First-principles data

HfCoNiIn in F-43m by HSE06 hybrid DFT => calculated energy gap for one spin direction 0.77 eV